Simulation summary

PBEsol run on CoPd7 (Fm-3m) finished: calculated band-gap energy = 0.0 eV
HSEsol run on NbIrCo₂ (P4/mmm), (110)-plane biaxial strain: -0.8% finished: calculated band-gap energy = 0.0 eV